First-principles data

r2SCAN+D3(BJ)-ATM predicts that K2HgSiS3Se (#8) has a lowest optical phonon frequency at Γ (imaginary shown as negative) of 43.27 1/cm, an average high-frequency dielectric constant of 4.847 and a polarization-averaged long-wavelength refractive index of 2.202. DFT-PBEsol gives Zr3VN4 (#25) (on the lattice of Zr3TiN4) a N(E) within ~0.2 eV of E_F of 0.503 states/eV per atom. PET-MAD-S 1.6 (machine-learned potential) gives LaPt4Zn (#187) an E_f of -0.87 eV atom⁻¹. r2SCAN+D3(BJ) predicts that Sb2Se2Te (#160) (-3% uniaxial strain along [0001], other dimensions held) has a calculated lowest direct band-gap energy E_dir of 0.400 eV. hybrid DFT (HSE06) gives ZnMoN2 (#194) (+0.75% biaxial strain in the (10-10) plane) a calculated VBM–CBM gap of 0.85 eV. SevenNet-l3i5 (machine-learned potential) gives Ca2IrZn6 (P-3m1) a G_H of 15.91 GPa, a Hill-averaged Young's modulus of 43.66 GPa, a C11 of 79.23 GPa, a C12 of 38.83 GPa, a C13 of 47.69 GPa and a C33 of 88.32 GPa. HSE06+D3(BJ) gives tin sesquioxide (#12) (-2% biaxial strain in the (001) plane) a calculated lowest direct band-gap energy E_dir of 2.300 eV, a total energy per atom referenced to zero strain of 5.637 meV/atom and an average of the two in-plane principal stresses (tension taken as positive) of -3.112 GPa. DFT-PBEsol gives Zr6CoIn2 (#189) (remark: without LO-TO splitting) a top zone-centre optical mode of 208 1/cm. TM predicts that iron monosilicide (#191) has a volume of 12.7 A^3/atom. HISS predicts that GaAl5P5As (#8) (-1% biaxial strain in the (001) plane) has a calculated lowest direct band-gap energy E_dir of 2.757 eV. SOGGA11 gives aluminium niobate (#216) an E_f of -2.78 eV atom⁻¹. DFT (r2SCAN) predicts that CaPdN (#123) has a N(E) within ~0.2 eV of E_F of 0.511 states/eV per atom, an average band velocity magnitude at E_F of 4.993 10⁵ m/s, an isotropically averaged Drude plasma energy of 4.802 eV, a free-carrier plasma energy in the ab plane of 1.860 eV, a c-axis Drude plasma frequency of 7.891 eV and a directionally averaged resistivity–mean free path product of 11.55 10⁻¹⁶ Ω m². Measurements on unstrained Sc2S3 (Fddd) find a band gap of 2.78 eV. hybrid DFT (HSE06) gives scandium sesquisulfide (#12) (-2.25% uniaxial strain along [010], other dimensions held) a calculated lowest direct band-gap energy E_dir of 2.213 eV. CAM-B3LYP gives monoclinic silver(I) carbonate (at 10 GPa) (remark: without LO-TO splitting) a top zone-centre optical mode of 1630 1/cm. r2SCAN+rVV10 gives Ge3S2SeTe3 (#146) a calculated VBM–CBM gap of 0.00 eV. rigid-ion Morse (force field) predicts that ordered Mg0.5Zn0.5O (#123) (-1% uniaxial strain along [110]) has a volume of 9.2 A^3/atom.